{"formula": "4H-SiC", "case": "vanadium incorporated on the Si sublattice paired with the C self-interstitial, 4H polytype, charge 0, spin 1/2, on the quasi-cubic site of Si, about Cs symmetry, nucleus: V with 5 C at 1.87 to 2.04 Å, part of the defect and with the most spin", "xc": "PBEsol on HSE06 geometries", "remark": "not checked against measurements", "quadrupole coupling constant e²qQ/h for ⁵¹V [MHz]": 7.27}